Computed values

1. Cd3AsCl2Br in Pm, neutral bromine vacancy defect (VBr), supercell of 28 atoms: r2SCAN average outward displacement of the defect's nearest neighbors 0.325 Å, maximum host-atom displacement 0.465 Å
2. In5Al3PSb7 in Pm, neutral antimony vacancy defect (VSb) (site 2 of 7), supercell of 32 atoms: r2SCAN average outward displacement of the defect's nearest neighbors -0.218 Å, maximum host-atom displacement 0.678 Å
3. Sn3Ge3Si10 in Cm, neutral tin vacancy defect (VSn) (next to 3 Ge and 1 Sn), supercell of 32 atoms: r2SCAN average outward displacement of the defect's nearest neighbors -0.361 Å, maximum host-atom displacement 0.533 Å
4. Pd2AuSn in P4/mmm, neutral palladium vacancy defect (VPd), supercell of 32 atoms: r2SCAN average outward displacement of the defect's nearest neighbors -0.042 Å, maximum host-atom displacement 0.058 Å
5. LaRhNiSnSb in P4/nmm, neutral antisite rhodium on the tin sublattice (RhSn), supercell of 30 atoms: r2SCAN average outward displacement of the defect's nearest neighbors -0.036 Å, maximum host-atom displacement 0.121 Å
6. LaAg3In2 in P63/mmc, neutral antisite indium on the silver sublattice (InAg) (11-fold site), supercell of 36 atoms: r2SCAN average outward displacement of the defect's nearest neighbors 0.057 Å, maximum host-atom displacement 0.317 Å
7. Pt5Se9Te in P1, neutral platinum vacancy defect (VPt) (site 2 of 5), supercell of 30 atoms: r²SCAN+rVV10 average outward displacement of the defect's nearest neighbors 0.066 Å, maximum host-atom displacement 0.167 Å
8. SrGe2O5 in P-1, neutral Ge vacancy (site 3 of 3), 48-atom cell: r2SCAN average outward displacement of the defect's nearest neighbors 0.016 Å, maximum host-atom displacement 0.776 Å
9. MgTi3C in Pm-3m, neutral Mg-on-Ti antisite, 40-atom cell: r2SCAN average outward displacement of the defect's nearest neighbors 0.035 Å, maximum host-atom displacement 0.035 Å
10. RuFeIr4 in Pmmm, neutral antisite ruthenium on the iridium sublattice (RuIr) (next to 4 Fe, 7 Ir and 1 Ru), supercell of 36 atoms: r2SCAN average outward displacement of the defect's nearest neighbors -0.009 Å, maximum host-atom displacement 0.025 Å
11. InGa7P5As3 in Cm, neutral antisite indium on the arsenic sublattice (InAs) (site 2 of 3), supercell of 32 atoms: r2SCAN average outward displacement of the defect's nearest neighbors 0.129 Å, maximum host-atom displacement 0.146 Å
12. Ba2LuBiO6 in C2/m, neutral barium vacancy defect (VBa), supercell of 30 atoms: r2SCAN average outward displacement of the defect's nearest neighbors 0.115 Å, maximum host-atom displacement 0.276 Å
13. Y2Ge in P31m, neutral Ge vacancy (site 1 of 2), 27-atom cell: r2SCAN average outward displacement of the defect's nearest neighbors -0.010 Å, maximum host-atom displacement 0.151 Å
14. Rb2NaAsF6 in Fm-3m, neutral Na-on-Rb antisite, 40-atom cell: PBEsol average outward displacement of the defect's nearest neighbors -0.139 Å, maximum host-atom displacement 0.679 Å
15. parkerite-type Ni3Bi2Se2, neutral antisite selenium on the bismuth sublattice (SeBi) (site 1 of 2), supercell of 28 atoms: r2SCAN average outward displacement of the defect's nearest neighbors -0.220 Å, maximum host-atom displacement 0.336 Å
16. MoIr2Co in Cmcm, neutral antisite cobalt on the iridium sublattice (CoIr), supercell of 32 atoms: r2SCAN average outward displacement of the defect's nearest neighbors -0.025 Å, maximum host-atom displacement 0.043 Å
17. Ga6Al2P3As5 in Pm, neutral arsenic vacancy defect (VAs) (site 2 of 5), supercell of 32 atoms: r2SCAN average outward displacement of the defect's nearest neighbors -0.171 Å, maximum host-atom displacement 0.424 Å
18. Ru2PtGa3 in P4/mmm, neutral Ga vacancy (next to 6 Ga, 4 Pt and 4 Ru), 24-atom cell: r2SCAN average outward displacement of the defect's nearest neighbors -0.015 Å, maximum host-atom displacement 0.070 Å
19. MgNi4Zn in F-43m, neutral antisite nickel on the zinc sublattice (NiZn), supercell of 24 atoms: r2SCAN average outward displacement of the defect's nearest neighbors -0.014 Å, maximum host-atom displacement 0.056 Å
20. Ga3Al3P5As in P2, neutral antisite gallium on the aluminum sublattice (GaAl) (next to 4 P), supercell of 24 atoms: r2SCAN average outward displacement of the defect's nearest neighbors -0.001 Å, maximum host-atom displacement 0.004 Å
21. LaCr2Si2C in P4/mmm, neutral Si-on-Cr antisite, 24-atom cell: r2SCAN average outward displacement of the defect's nearest neighbors 0.024 Å, maximum host-atom displacement 0.117 Å
22. ZrTi2N3 in P-3m1, neutral zirconium vacancy defect (VZr), supercell of 48 atoms: r2SCAN average outward displacement of the defect's nearest neighbors 0.058 Å, maximum host-atom displacement 0.095 Å
23. CrAl7 in Fm-3m, neutral aluminum vacancy defect (VAl) (next to 10 Al and 2 Cr), supercell of 32 atoms: r2SCAN average outward displacement of the defect's nearest neighbors -0.031 Å, maximum host-atom displacement 0.060 Å
24. CeC3O6H3 in R3m, neutral carbon vacancy defect (VC), supercell of 26 atoms: PBEsol average outward displacement of the defect's nearest neighbors -0.326 Å, maximum host-atom displacement 1.540 Å